## Ti3V2Si3 in P6_3/mcm
r²SCAN results
average Bader charge of Ti: 1.15 e
average Bader charge of V: 0.75 e
average Bader charge of Si: -1.65 e

## Y2Au5Ga3 in Cmc2_1
r²SCAN results
D(E_F) with spin-orbit interaction: 0.40 per eV per atom

## NbMn2Pd8 in C2/m
r²SCAN results
Nb 4d electron count per atom (filled states): 3.9
band center ε_4d − E_F of occupied Nb states: -3.13 eV
Mn 3d electron count per atom (filled states): 5.4
band center ε_3d − E_F of occupied Mn states: -3.25 eV
Pd 4d electron count per atom (filled states): 9.3
band center ε_4d − E_F of occupied Pd states: -3.06 eV

## Nb2O2F3 in C2/c
r²SCAN results
elastic modulus c44: 127 GPa
elastic modulus c55: 48.2 GPa
elastic modulus c66: 38.7 GPa
elastic modulus c15: 14.7 GPa
elastic modulus c25: -33.2 GPa
elastic modulus c35: -31.2 GPa